DFT results

HgBePO4 (space group Pna21) was studied in r2SCAN meta-GGA, where its EFG V<sub>zz</sub> (Hg) equals 20.1 ×10²¹ V/m², its electric field gradient asymmetry η at the mercury nucleus equals 0.57, its magnitude of C<sub>Q</sub>(Hg) equals 188 MHz and its highest ν<sub>NQR</sub>(Hg) equals 99.1 MHz.

The 197Au Mössbauer parameters of GaAuY (space group P6<sub>3</sub>/mmc, no. 194) was studied in r2SCAN meta-GGA, where its ΔE<sub>Q</sub>(Au) equals 3.54 mm/s, its EFG V<sub>zz</sub> (Au) equals 33.4 ×10²¹ V/m² and its electric field gradient asymmetry η at the gold nucleus equals 0.00.